Simulation summary

crystal  case  functional  remark  result
rutile TiO2 with 1 Zn for Ti and 1 interstitial Zn in 16 formula units  lowest arrangement found, stress-free, space group Cm, the ideal rutile cell's axes a ≤ b  PBEsol on r2SCAN+rVV10 geometries  not checked against measurements; the rutile cell can't hold a distortion that may lower it  average Born effective charge of Ti along the a axis 5.77 e; average Born effective charge of Ti along the b axis 5.88 e; mean Z*cc(Ti) 7.14 e; average Born effective charge of Zn along the a axis 2.40 e; average Born effective charge of Zn along the b axis 2.33 e; mean Z*cc(Zn) 2.68 e
a (101) superlattice of rutile TiO2 and HfO2  1 and 3 cation planes in turn, stress-free, space group Pc, the ideal rutile cell's axes  PBEsol on r2SCAN+rVV10 geometries  not checked against measurements  average Born effective charge of Ti along the a axis 5.26 e; average Born effective charge of Ti along the b axis 5.75 e; mean Z*cc(Ti) 5.79 e; average Born effective charge of Hf along the a axis 5.41 e; average Born effective charge of Hf along the b axis 5.40 e; mean Z*cc(Hf) 6.62 e
perovskite CaTiO3 with 4 Nd for Ca and 4 Al for Ti in 8 formula units  one quasi-random cell, stress-free, space group P1, pseudocubic axes a ≤ b ≤ c  PBEsol on r2SCAN+rVV10 geometries  not checked against measurements  average Born effective charge of Ti along the a axis 5.94 e; average Born effective charge of Ti along the b axis 5.82 e; mean Z*cc(Ti) 6.00 e; average Born effective charge of Al along the a axis 3.37 e; average Born effective charge of Al along the b axis 3.38 e; mean Z*cc(Al) 3.38 e
CaTiO3 in the perovskite structure with 3 Nd and 3 Al substituting for Ca and Ti, respectively, per 8 f.u.  one special quasirandom structure, stress-free, space group P1, pseudo-cubic axes ordered a ≤ b ≤ c  PBEsol on r2SCAN+rVV10 geometries  not checked against measurements  average Born effective charge of Ti along the a axis 6.34 e; average Born effective charge of Ti along the b axis 6.42 e; mean Z*cc(Ti) 5.71 e; average Born effective charge of Al along the a axis 3.26 e; average Born effective charge of Al along the b axis 3.24 e; mean Z*cc(Al) 3.80 e
BaTiO3 in the perovskite structure with 1 Na and 1 Nb substituting for Ba and Ti, respectively, per 8 f.u.  single quasirandom supercell, fully relaxed at zero pressure, R3m phase, pseudocubic lattice parameters a ≤ b ≤ c  PBEsol on r2SCAN+rVV10 geometries  not checked against measurements  average Born effective charge of Ti along the a axis 6.25 e; average Born effective charge of Ti along the b axis 6.25 e; mean Z*cc(Ti) 6.25 e; average Born effective charge of Nb along the a axis 7.97 e; average Born effective charge of Nb along the b axis 7.97 e; mean Z*cc(Nb) 7.97 e